Calculated properties

[PET-MAD-S 1.6 (machine-learned potential)] monoclinic PtNi3Al4 (C2/m), Ir_Pt, 1-in-4 replacement: energy of substitution = -0.02 eV
[PET-OMAD-S (machine-learned potential)] 4Hc-TaSe2 (P63mc), Cl substituting for Se (site 2 of 4), 1 in 24 (remark: doubtful: it includes the strain energy of another functional's geometry): energy of substitution = -0.76 eV
[PBEsol] tetragonal Sn2Ge5Si (I-4), P_Si, 1-in-4 replacement (remark: doubtful): energy of substitution = 0.30 eV
[PBEsol] rhombohedral GaAlP2 (R3m), Cd_Al, 1-in-7 replacement: energy of substitution = 1.39 eV
[PET-OMat-S (machine-learned potential)] monoclinic Ta3CN2 (Cm), Hf_Ta (6-fold site), 1-in-18 replacement: energy of substitution = -0.65 eV
[PET-OMat-S (machine-learned potential)] orthorhombic Ag2ClBr (Imma), Pb_Ag (next to 2 Br and 4 Cl), 1-in-16 replacement: energy of substitution = -0.52 eV
[PET-MAD-S 1.6 (machine-learned potential)] Mo (molybdenum), W_Mo, 1-in-32 replacement: energy of substitution = 0.00 eV
[PBE+D3(BJ)] W3MoSe6Te2 (Pmm2), Sb substituting for Te, 1 in 4: energy of substitution = 1.21 eV
[r2SCAN+SOC] In3Ga2AlP6 (P1), Hg substituting for In (site 1 of 2), 1 in 9 (remark: doubtful: it includes the strain energy of another functional's geometry): energy of substitution = 1.70 eV
[PBEsol] tetragonal In4P2AsSb (P-42m), Sn_Sb, 1-in-4 replacement (remark: doubtful): energy of substitution = 0.91 eV
[PET-MAD-S 1.6 (machine-learned potential)] orthorhombic Sn5Ge2Si5 (Pmm2), Ga_Si (site 4 of 5), 1-in-10 replacement: energy of substitution = -0.15 eV
[MACE-MPA-0 (machine-learned potential)] trigonal MoReS3Se (P3m1), As_Se, 1-in-4 replacement (remark: doubtful: it includes the strain energy of another functional's geometry): energy of substitution = -0.33 eV
[PBE+D3(BJ)] monoclinic TiSn2SSe5 (Cm), Sb_Sn (next to 1 S and 5 Se), 1-in-6 replacement: energy of substitution = 0.38 eV
[PBEsol] CuAu-ordered Ga2PAs, C_P, 1-in-8 replacement: energy of substitution = 2.52 eV
[r2SCAN] triclinic Sb6S2Se3Te4 (P1), I_Te (site 4 of 4), 1-in-8 replacement (remark: doubtful: it includes the strain energy of another functional's geometry): energy of substitution = 0.21 eV
[PBE] tetragonal TaNbCo6 (P4/mmm), Ti_Ta, 1-in-4 replacement: energy of substitution = -0.11 eV